{"formula": "ZrHf6C3N4", "sg": "#12", "case": "neutral vacant Hf site (next to 6 C), 42-atom supercell", "xc": "HSE", "mean density of states in a window of roughly ±0.4 eV centred on E_F [states/eV per atom]": 0.170}
{"formula": "rutile IrO2", "case": "Mn replacing Ir, site fraction 1/8", "xc": "DFT-LDA", "mean density of states in a window of roughly ±0.4 eV centred on E_F [states/eV per atom]": 0.490, "degree of spin polarisation around E_F [%]": -1.80, "M_tot per cell [Bohr magnetons]": 1.9, "maximum site-projected spin moment [Bohr magnetons]": 2.154}
{"formula": "Ga3Co2", "sg": "#164", "case": "Hg replacing Ga (11-fold site), Hg doping level: 11.1%", "xc": "r²SCAN", "mean density of states in a window of roughly ±0.4 eV centred on E_F [states/eV per atom]": 0.591, "degree of spin polarisation around E_F [%]": -34.88, "M_tot per cell [Bohr magnetons]": 4.616, "maximum site-projected spin moment [Bohr magnetons]": 1.700}
{"formula": "BiSc5Te4", "sg": "#71", "xc": "DFT-LDA", "mean density of states in a window of roughly ±0.4 eV centred on E_F [states/eV per atom]": 0.754}
{"formula": "Ba3Ge2Te6", "sg": "#139", "case": "neutral interstitial Ba, 33-atom supercell", "xc": "r²SCAN", "remark": "doubtful: the average over energy may be far from the value at the Fermi level itself, and can even change the other way", "mean density of states in a window of roughly ±0.4 eV centred on E_F [states/eV per atom]": 0.215}
{"formula": "Al4Ni2PtIr", "sg": "#8", "xc": "DFT-LDA", "mean density of states in a window of roughly ±0.4 eV centred on E_F [states/eV per atom]": 0.432}
{"formula": "A15 AuTi3", "case": "Mo replacing Au, site fraction 1/8", "xc": "r2SCAN+SOC", "mean density of states in a window of roughly ±0.4 eV centred on E_F [states/eV per atom]": 1.136}
{"formula": "Nb3Ta2C2N3", "sg": "#156", "case": "neutral interstitial C, 40-atom supercell", "xc": "optB88-vdW", "mean density of states in a window of roughly ±0.4 eV centred on E_F [states/eV per atom]": 0.299}
{"formula": "Fe2P-type Pt2Ge", "sg": "#189", "case": "Pd replacing Pt (10-fold site), Pd doping level: 16.7%", "xc": "optPBE-vdW", "remark": "doubtful", "mean density of states in a window of roughly ±0.4 eV centred on E_F [states/eV per atom]": 0.265}
{"formula": "Cu3BeS4", "sg": "#215", "xc": "HSE", "mean density of states in a window of roughly ±0.4 eV centred on E_F [states/eV per atom]": 0.393}
{"formula": "IrMgP", "sg": "#157", "xc": "r²SCAN", "mean density of states in a window of roughly ±0.4 eV centred on E_F [states/eV per atom]": 0.226}
{"formula": "Ni4GdGe", "sg": "#65", "xc": "r²SCAN", "mean density of states in a window of roughly ±0.4 eV centred on E_F [states/eV per atom]": 0.635, "degree of spin polarisation around E_F [%]": 6.07, "arithmetic mean of the Voigt and Reuss shear moduli [GPa]": 69.88, "E_VRH [GPa]": 182.8, "maximum site-projected spin moment [Bohr magnetons]": 7.076, "Poisson's ratio (Voigt–Reuss–Hill average)": 0.308}
{"formula": "Nb3Te2", "sg": "#139", "xc": "rev-vdW-DF2", "mean density of states in a window of roughly ±0.4 eV centred on E_F [states/eV per atom]": 0.561}
{"formula": "Y4Mg5Sr", "sg": "#123", "case": "Hf replacing Y (next to 8 Mg and 6 Y), site fraction 1/16", "xc": "r²SCAN", "mean density of states in a window of roughly ±0.4 eV centred on E_F [states/eV per atom]": 0.922}
{"formula": "NbWS4", "sg": "#187", "case": "neutral vacant Nb site, 24-atom supercell", "xc": "DFT-LDA", "mean density of states in a window of roughly ±0.4 eV centred on E_F [states/eV per atom]": 0.266}
{"formula": "MoW2NbS8", "sg": "#44", "case": "Sb replacing W, site fraction 1/4", "xc": "HSE06+D3(BJ)", "mean density of states in a window of roughly ±0.4 eV centred on E_F [states/eV per atom]": 0.262}